Simulation summary

According to HSE06 ΔSCF on r2SCAN+rVV10 geometries, an S atom (bonded to O and Al of the surface) of adsorbed atomic S on clean α-Al2O3(0001) surface (θ = 0.73 nm⁻²) (remark: its lab check passed, but had no case like this; less sure, as electrons probably drifted into a level that the hole pulls down) has a S 2p3/2 BE (vs. E_vac of the adsorbate-free surface, one-point calibration to experiment) of 167.87 eV.